First-principles data

defect pyrochlore PbTcO3
functional: the study of a magnetic slab (r2SCAN)
surface enhancement of the magnetic moment of the most magnetic element: -0.96 Bohr magnetons